DFT results

At the DFT (r2SCAN) level, the (100) facet of GeSi2Sn (P2/m, No. 10) (H-capped slab of thickness 20.0 Å) shows an electron affinity (EA) of 3.97 eV. According to DFT (r2SCAN), a P-on-Se substitution (site 2 of 3) in Pb3SSe3Sn (Pmm2, No. 25) (1 out of 12) (remark: doubtful: the cells may differ in a second way, such as a distortion that only some of them made, so their differences needn't come from the stated change) has a unit-cell edge length a of 4.332 Å, a lattice parameter b of 6.061 Å, a unit-cell edge length c of 8.580 Å and a relative change in volume per atom of -1.855 %. According to v2-sregTM, YCo2Ga2 (I4/mmm) has a density of electronic states g(E) within roughly 0.4 eV on either side of the Fermi level of 0.653 states/eV per atom. At the N12 level, the (010) facet of AlCr5 (Cmmm, No. 65) (slab thickness = 12.1 Å) (remark: doubtful) shows a density of electronic states g(E) within roughly 0.2 eV on either side of the Fermi level of 0.925 states/eV per atom, a degree of spin polarisation around EF of -4.31 % and a largest single-site spin moment (m_max) of 1.886 μB. According to HSE12, the (100) surface of MgZnO2 (Pmma) (14.8 Å film) has an electron affinity (EA) of 1.86 eV. According to DFT (r2SCAN), an Y-on-Ta substitution in CGaTa2 MAX phase (P63/mmc, No. 194) (1 out of 16) has a unit-cell edge length a of 3.131 Å, a unit-cell edge length c of 13.62 Å, an average distance from the dopant site to its 3 nearest neighbors of 2.377 Å and a relative change in volume per atom of 2.031 %. At the hybrid DFT (HSE06) level, a P-on-Se substitution (site 2 of 2) in a sheet of Pt2SSe3 (1 out of 12) (remark: doubtful) shows an electron work function of 5.61 eV. At the DFT-PBEsol level, YCoNi3Sn6 (Cm) shows a volume of 18.8 Å³/atom. At the DFT-PBEsol level, the (10-11) facet of Pd2Te3 (R-3m, No. 166) (slab thickness = 14.3 Å) shows a density of electronic states g(E) within roughly 0.2 eV on either side of the Fermi level of 0.481 states/eV per atom. According to DFT (r2SCAN), AuCuV10 (C2/m, No. 12) has a ρ of 7.946 g/cm^3, a mean nearest-neighbour distance of 2.487 Å, a unit-cell edge length a of 8.711 Å, a lattice parameter b of 6.063 Å, a unit-cell edge length c of 6.468 Å and a conventional unit cell angle β of 109.6 degrees. According to DFT (r2SCAN), HfSi3Zr5 (Amm2, No. 38) has a compression modulus of 133 GPa. According to HSEsol+SOC, the (100) facet of Ir2PdSi2 (P4/mbm, No. 127) (slab thickness = 17.5 Å) has a density of electronic states g(E) within roughly 0.2 eV on either side of the Fermi level of 0.321 states/eV per atom. At the DFT (r2SCAN) level, AlAuS2 (P2/c, No. 13) shows a minimum nearest-neighbour distance of 2.335 Å. According to DFT (r2SCAN), the (10-10) facet of Al3Ge2Mg3Pd (P-62m, No. 189) (slab thickness = 11.7 Å) has a calculated band gap Eg of 0.00 eV. According to DFT (r2SCAN), a F-on-O substitution (4-fold site) in Ni2O8SrV2 (R-3, No. 148) (1 out of 32) has a unit-cell edge length a of 4.975 Å, a unit-cell edge length c of 21.53 Å, an average distance from the dopant site to its nearest neighbor of 1.815 Å and a relative change in volume per atom of 0.136 %. At the OFR2 level, AuMgSr (Pnma, No. 62) (remark: doubtful: it includes the strain energy of another functional's geometry) shows a ΔHf of -0.59 eV atom⁻¹.